DFT results

ZrO2:Ca (Pca2₁, 3.12% cation-site substitution, 1.56% of O sites vacant for charge balance) (fully relaxed Zr31CaO63 supercell, one special quasi-random structure) was studied in r2SCAN+rVV10, where its volume per cation site equals 34.07 Å³ and its mean polar displacement of the anions from their fluorite sites equals 0.276 Å.
Within HSE06 on r2SCAN geometries, an O atom (bonded to 2 In and 1 Ga; 2.74 Å from the defect) at an O vacancy (charge +2; the missing O was bonded to 1 In and 2 Ga; nearest metals Ga at 2.3 Å, Ga at 2.4 Å, In at 2.4 Å, Ga at 3.1 Å and Ga at 3.1 Å) in amorphous In-Ga-O with In:Ga = 2:1 (remark: such values missed their lab check; a learned potential made the glass; the structure isn't a minimum in HSE06; includes a lasting rearrangement of the glass) is found to have a quadrupole coupling C_Q of ¹⁷O of 6.04 MHz.
Within transition-state theory with Eckart tunneling on PBE0-D3(BJ)//ωB97X-D3(BJ), the gas-phase reaction Mo(CO)5 + SiH3NHSiH3 → MoH(N(SiH3)2)(CO)5 (second reactant: a molecular model of an imide bridge; surface modeled: silicon nitride) (remark: not checked against measurements) is found to have a log10 of the rate constant in cm³ molecule⁻¹ s⁻¹ (100 °C, high-pressure limit) of -27.5, a log10 of the rate constant in cm³ molecule⁻¹ s⁻¹ (200 °C, high-pressure limit) of -25.0, a log10 of the rate constant in cm³ molecule⁻¹ s⁻¹ (300 °C, high-pressure limit) of -23.3 and a log10 of the rate constant in cm³ molecule⁻¹ s⁻¹ (400 °C, high-pressure limit) of -22.0.
The reaction O-Sn(NMe2)3* → O-SnH(NMe2)2* + MeN=CH2 (β-hydride elimination; following O-H* + Sn(NMe2)4 → O-Sn(NMe2)3* + HNMe2; the grafted Sn is bonded to one O of the surface) on hydroxylated α-cristobalite SiO2(101) with 4.9 single silanols per nm² (1.63 nm² slab cell) was studied in rev-vdW-DF2//r2SCAN+rVV10 (remark: not checked against measurements), where its reaction energy (to the separated products, at the best site found) equals 1.21 eV.
Within B3LYP-D4/C-PCM, the second transition state in the aqueous cleavage of the Si-O bond of SiH2(OSiH3)-OSiH3 (a cluster model of hydrogen silsesquioxane) by water (helped by H3PO4) (3 further explicit waters, etchant at 1 mol/L, associative path; at this point: Si-O breaks and H transfer) is found to have a Si-O distance (bond to the leaving group) of 1.962 Å and a magnitude of the imaginary frequency of 425 cm-1.
gaseous Cu(NMe2)2 (name: bis(dimethylamido)copper) was studied in r2SCAN-D4//ωB97X-D3(BJ) (remark: not checked against measurements; the double hybrid and the other functionals disagree), where its vertical ionization energy equals 6.56 eV, its vertical electron affinity equals 0.81 eV and its adiabatic electron affinity equals 1.08 eV.
The reaction Ru(CO)3(tmm·H)* + H2 → Ru(CO)2(tmm·H)(H2)* + CO on a-TiO2 with chemisorbed Ru(CO)3(tmm·H) (OH: 4.1 nm⁻², bound through O, formed from Ru(tmm)(CO)3 + O-H*) (at a gas pressure of 10 Pa, in a 1.46 nm² simulation cell) was studied in transition-state theory on rev-vdW-DF2//r2SCAN+rVV10 (remark: not checked against measurements; a lower path may exist; one patch of a glass that a learned potential made; with estimated vibrations), where its log10 of the net rate per site in s⁻¹, ignoring competing reactions (150 °C) equals -15.6, its log10 of the net rate per site in s⁻¹, ignoring competing reactions (250 °C) equals -12.0, its log10 of the net rate per site in s⁻¹, ignoring competing reactions (350 °C) equals -9.5 and its log10 of the net rate per site in s⁻¹, ignoring competing reactions (450 °C) equals -7.7.
Within HSE06 on r2SCAN geometries, a Ga atom (bonded to 4 O; 2.98 Å from the defect) at an O vacancy (charge +2; the missing O was bonded to 1 In, 1 Ga and 1 Zn; nearest metals Ga at 2.1 Å, Zn at 2.1 Å, In at 2.5 Å, Ga at 3.0 Å and Zn at 3.4 Å) in amorphous InGaZnO4 (remark: such values missed their lab check; a learned potential made the glass) is found to have a quadrupole coupling C_Q of ⁷¹Ga of -18.0 MHz.
the 180° domain wall on (11-20) in R3c LiNb0.636Ta0.364O3 (the Y wall, one random arrangement of 220 sites) was studied in r2SCAN on r2SCAN+rVV10 geometries (remark: not checked against measurements), where its wall energy equals 136 mJ/m² and its mean barrier for the wall to move one step, held flat equals 30 mJ/m².
Within RPBE on r2SCAN geometries, substitutional lithium on the cobalt site (Li_Co) in cobalt disilicide (No. 225) (remark: not checked against measurements) is found to have a solution energy (against bulk Li and bulk Co) of 2.29 eV.
Within binary-encounter-Bethe (BEB) theory on Hartree-Fock orbitals with an ωB97M-V threshold, gaseous IrCl(PF3) (name: chloro(trifluorophosphine)iridium) (remark: not checked against measurements; its ionization threshold is unsure; Hartree-Fock's electronic state may differ from DFT's) is found to have a peak total electron-impact ionization cross section of 13.3 Å² and an electron energy at the peak of the ionization cross section of 88 eV.
adsorbed CHC on the (0001) surface of cobalt (simulation cell of 0.85 nm² in the surface plane) was studied in rev-vdW-DF2, where its work function (4.7 per nm²) equals 4.55 eV, its mean Bader charge per adsorbate (4.7 per nm²) equals -0.83 e, its work function (5.9 per nm²) equals 4.28 eV, its mean Bader charge per adsorbate (5.9 per nm²) equals -0.75 e, its work function (7.1 per nm²) equals 4.14 eV and its mean Bader charge per adsorbate (7.1 per nm²) equals -0.70 e.
Within r2SCAN+rVV10, Sc-doped rutile TiO2 with 2 Sc replacing Ti and 1 O vacancy per 8 formula units (lowest-energy config. found, stress = 0, s.g. Imm2) (remark: not checked against measurements) is found to have a share of O in the valence band edge of 0.99, a share of Ti in the conduction band edge of 0.90 and a share of O in the conduction band edge of 0.08.
Within rev-vdW-DF2, HN(CH3)2 on clean Cu(100) (undissociated, 0.99 molecules/nm²) (remark: the same calculation in r2SCAN+rVV10 missed its lab check) is found to have an adsorption energy (negative if bound) of -0.96 eV.
gaseous WSF4 (name: tetrafluorosulfidotungsten) was studied in ωB97M-V without VV10//ωB97X-D3(BJ), where its dipole moment equals 1.11 D.
an isolated pair of neutral In and La atoms (lowest electronic state found, spin-unrestricted) was studied in scalar-relativistic ωB97M-V (remark: unlike r2SCAN's), where its net number of unpaired spins (0.6 Å apart) equals 4 and its net number of unpaired spins (2.4 Å apart) equals 0.00.
The ligand transfer O* + NbF5 → O-NbF4* + F*, which hands F to a top Mg atom (originally bonded to 5 O) on bare MgO(100) (1.41 nm² cell) was studied in rev-vdW-DF2//r2SCAN+rVV10 (remark: not checked against measurements), where its adsorption energy before reaction (negative if bound) equals -2.68 eV and its reaction energy (from the separated reactants to the product) equals -0.26 eV.
Substitutional indium on the titanium site (In_Ti) in tetragonal barium metatitanate (No. 99) (at the chemical-potential limit giving the lowest formation energy, Δμ(In) = -2.98 eV, Δμ(Ti) = -8.88 eV (elemental references)) was studied in r2SCAN with HSE06 band edges (remark: the perfect host is probably unstable at 0 K; not checked against measurements), where its formation energy with Fermi level at valence band top (charge -1) equals 1.33 eV and its formation energy with Fermi level in mid gap equals -0.32 eV.
A Ga atom (bonded to 4 O; 3.98 Å from the defect) at an O vacancy holding two H (charge +2; as one H on metal and a hydroxyl; the missing O was bonded to 2 Ga and 1 Zn; nearest metals Ga at 1.7 Å, Zn at 1.9 Å, Ga at 2.5 Å, Ga at 3.1 Å and In at 3.5 Å) in amorphous phase of In-Ga-Zn-O with 1:3:2 cation stoichiometry was studied in DFT-r2SCAN (remark: such values missed their lab check; a learned potential made the glass), where its quadrupole coupling C_Q of ⁷¹Ga equals 9.3 MHz and its field-gradient asymmetry η equals 0.56.
D022-Ga3Ti (after r2SCAN structural relaxation) was studied in LAK, where its product ρλ of resistivity and mean free path (constant mean free path, along a) equals 14.0 ×10⁻¹⁶ Ω m², its product ρλ of resistivity and mean free path (constant mean free path, along c) equals 15.2 ×10⁻¹⁶ Ω m² and its product ρλ of resistivity and mean free path (constant mean free path, from the conductivity's mean over directions) equals 14.4 ×10⁻¹⁶ Ω m².
Be migration by the interstitial mechanism in monoclinic ZrO2 (P21/c) (path: the lowest for long-range travel along one line, charge +2) was studied in DFT-PBEsol (remark: not checked against measurements), where its lowest principal value of the saddle's elastic dipole less the ground state's orientation average (positive if it expands the crystal) equals -4.7 eV, its middle principal value of the saddle's elastic dipole less the ground state's orientation average (positive if it expands the crystal) equals 3.1 eV and its highest principal value of the saddle's elastic dipole less the ground state's orientation average (positive if it expands the crystal) equals 9.0 eV.
F⁻-induced cleavage of the Si–O bond in a Si(OH)3-OGe(OH)3 cluster representing the oxide of SiGe in water (3 additional explicit H₂O, etchant at 1 mol L⁻¹, associative reaction path) was studied in ωB97M-V/SMD//B3LYP-D4 (remark: this method missed its lab check), where its gas-phase electronic part of the Gibbs energy barrier at 25 °C equals -115.3 kJ/mol, its continuum solvation part of the Gibbs energy barrier at 25 °C equals 78.3 kJ/mol, its zero-point part of the Gibbs energy barrier at 25 °C equals 19.3 kJ/mol, its thermal enthalpy part of the Gibbs energy barrier at 25 °C equals -9.1 kJ/mol and its entropic (-TΔS) part of the Gibbs energy barrier at 25 °C equals 77.3 kJ/mol.
Within DFT-r2SCAN, a Ga atom (bonded to 4 O; 3.97 Å from the defect) at interstitial H (charge +1; as a hydroxyl; nearest metals Zn at 2.5 Å, Zn at 2.5 Å, Zn at 2.5 Å, In at 2.6 Å and Zn at 3.1 Å) in amorphous phase of In-Ga-Zn-O with 1:3:6 cation stoichiometry (remark: such values missed their lab check; a learned potential made the glass; the sign means little, as η is near 1) is found to have a quadrupole coupling C_Q of ⁷¹Ga of -16.5 MHz and a field-gradient asymmetry η of 0.93.
Within CCSD(T)//ωB97X-D3(BJ), the gas-phase dissociative ionization e⁻ + Se(iPr) → Se⁺ + iPr + 2 e⁻ (remark: not checked against measurements) is found to have a thermochemical threshold energy at 0 K of 12.12 eV.